{"compound": "TaMo3CN", "space_group": "Imm2", "method": "MACE-MPA-0 (machine-learned potential)", "minimum optical phonon frequency ω_min at the Γ point (imaginary modes negative) [cm^-1]": 72.73}
{"compound": "LaIrIn2 intermetallic", "space_group": "Cmcm, no. 63", "system": "(0 0 1) slab, slab thickness = 8.1 Å", "method": "r2SCAN-L", "vacuum work function [eV]": 3.76}
{"compound": "GeGa4Se7", "space_group": "Pc, no. 7", "system": "Sb-for-Se substitution (Sb_{Se}) (site 2 of 7), 1 in every 28 substituted", "method": "r2SCAN meta-GGA", "ΔE_sub [eV]": 2.03}
{"compound": "Y2RuIn3", "space_group": "P63/mmc", "method": "GGA-PBEsol", "compression modulus [GPa]": 94}